Calculated properties

formula & space group & functional & result \\
\hline
Ba2AlSbTe5 & Cmc21 & r2SCAN + spin-orbit coupling & valence-band spin-splitting energy 35 meV; spin-orbit-induced spin splitting in the conduction band 6 meV; k-linear conduction-band spin-splitting coefficient 0.41 eV Å \\
La2SnO2S3 & No. 62 & r2SCAN + spin-orbit coupling & valence-band spin-splitting energy 0.00 meV; valence-band spin-splitting constant 0.00 eV Å; spin-orbit-induced spin splitting in the conduction band 0.00 meV; k-linear conduction-band spin-splitting coefficient 0.00 eV Å \\
lithium lead tin chloride (Li2PbSnCl6) & No. 146 & r2SCAN + spin-orbit coupling & valence-band spin-splitting energy 5 meV; spin-orbit-induced spin splitting in the conduction band 180 meV; k-linear conduction-band spin-splitting coefficient 0.71 eV Å \\
francium niobium chloride (FrNbCl6) & No. 15 & r2SCAN + spin-orbit coupling & valence-band spin-splitting energy 0.00 meV; valence-band spin-splitting constant 0.00 eV Å; spin-orbit-induced spin splitting in the conduction band 0.00 meV; k-linear conduction-band spin-splitting coefficient 0.00 eV Å \\
KYSiSe4 & No. 4 & r2SCAN + spin-orbit coupling & valence-band spin-splitting energy 7 meV; valence-band spin-splitting constant 0.11 eV Å; spin-orbit-induced spin splitting in the conduction band 3 meV \\
La4Au2O9 & Pbcn & r2SCAN + spin-orbit coupling & valence-band spin-splitting energy 0.00 meV; valence-band spin-splitting constant 0.00 eV Å; spin-orbit-induced spin splitting in the conduction band 0.00 meV; k-linear conduction-band spin-splitting coefficient 0.00 eV Å \\
barium zinc fluoride (BaZnF4) & No. 88 & r2SCAN + spin-orbit coupling & valence-band spin-splitting energy 0.00 meV; valence-band spin-splitting constant 0.00 eV Å; spin-orbit-induced spin splitting in the conduction band 0.00 meV; k-linear conduction-band spin-splitting coefficient 0.00 eV Å \\
C6H6F4N2O3 & No. 4 & r2SCAN + spin-orbit coupling & valence-band spin-splitting energy 0.00 meV; spin-orbit-induced spin splitting in the conduction band 0.00 meV \\
LiAsSe2 & No. 9 & r2SCAN + spin-orbit coupling & valence-band spin-splitting energy 25 meV; spin-orbit-induced spin splitting in the conduction band 20 meV \\
C15H23NO5 & No. 1 & r2SCAN + spin-orbit coupling & valence-band spin-splitting energy 0.00 meV; spin-orbit-induced spin splitting in the conduction band 0.00 meV \\
sodium yttrium zirconium sulfide (NaYZrS4) & No. 10 & r2SCAN + spin-orbit coupling & valence-band spin-splitting energy 0.00 meV; valence-band spin-splitting constant 0.00 eV Å; spin-orbit-induced spin splitting in the conduction band 0.00 meV; k-linear conduction-band spin-splitting coefficient 0.00 eV Å \\
barium titanium oxide (Ba3Ti2O7) & No. 42 & r2SCAN + spin-orbit coupling & valence-band spin-splitting energy 0.00 meV; spin-orbit-induced spin splitting in the conduction band 1 meV; k-linear conduction-band spin-splitting coefficient 0.06 eV Å \\